First-principles data

[r2SCAN meta-GGA] Sn8AuAg (space group C222), +2% (100) biaxial strain, out-of-plane dimension fixed (remark: doubtful): DOS near EF (about ±0.2 eV) = 0.429 states/eV per atom, strain energy Es = 7.934 meV/atom
[HSE06 hybrid DFT] CuPt-ordered InGaAs2 (space group R3m): calculated minimum direct band gap = 0.453 eV [observed: Ga0.5In0.5As (alloy, F-43m): band gap = 0.72 eV (polycrystal, 300 K, direct, n = 5e16 to 2.5e18 cm-3, photoconductivity)]